Computed values

formula & space group & functional & theoretical band gap [eV] \\
\hline
ordered BeMgSe$_{0.5}$Te$_{1.5}$ & R3m & DFT-HSE06 & 2.73 \\